MgBeTi2V2O8 (C2221), gap: HSE06, wavelength: 589, thickness: 30 by r2SCAN+U with independent particles and HSE06's gap → polarization anisotropy of the absorption onset 0.02 eV, abs. coeff. (589 nm) 0.00 per μm, theoretical maximum solar cell efficiency for a film 30 nm thick 11.2 %, independent-particle electronic dielectric constant 6.04
Ga6Se5S4 (Pmmn) by r2SCAN with independent particles and HSE06's gap → polarization anisotropy of the absorption onset 1.47 eV, independent-particle electronic dielectric constant 5.90, theoretical maximum solar cell efficiency for a film 500 nm thick 10.5 %, abs. coeff. (589 nm) 0.23 per μm
Ra2CuO3 (Cmcm) by r2SCAN+U with independent particles and r2SCAN+U's gap → polarization anisotropy of the absorption onset 0.67 eV, independent-particle electronic dielectric constant 5.58, abs. coeff. (589 nm) 16.42 per μm
BaHfTe3 (Pnma, No. 62), gap: HSE06, wavelength: 248, thickness: 500 by r2SCAN+rVV10 with independent particles and HSE06's gap → polarization anisotropy of the absorption onset 0.75 eV, abs. coeff. (248 nm) 91.07 per μm, theoretical maximum solar cell efficiency for a film 500 nm thick 6.8 %, independent-particle electronic dielectric constant 12.71
V2WO6 (P4_2/mnm, No. 136) by r2SCAN+U with independent particles and r2SCAN+U's gap → polarization anisotropy of the absorption onset 0.38 eV, independent-particle electronic dielectric constant 7.78, abs. coeff. (589 nm) 15.25 per μm, theoretical maximum solar cell efficiency for a film 30 nm thick 12.0 %
Lu2CuO4 (I4/mmm, No. 139) by r2SCAN+U with independent particles and r2SCAN+U's gap → polarization anisotropy of the absorption onset 2.89 eV, independent-particle electronic dielectric constant 5.55, abs. coeff. (589 nm) 30.78 per μm
IrTa3O9 (P6_322, No. 182), gap: HSE06, wavelength: 589, thickness: 500 by r2SCAN with independent particles and HSE06's gap → polarization anisotropy of the absorption onset 0.00 eV, abs. coeff. (589 nm) 0.00 per μm, theoretical maximum solar cell efficiency for a film 500 nm thick 1.5 %, independent-particle electronic dielectric constant 5.67, reciprocal dispersive power 16.4
Ge2SiH2SeCl2 (P2_1/c, No. 14) by r2SCAN with independent particles and HSE06's gap → polarization anisotropy of the absorption onset 2.76 eV, independent-particle electronic dielectric constant 4.81, theoretical maximum solar cell efficiency for a film 500 nm thick 25.4 %, abs. coeff. (589 nm) 7.34 per μm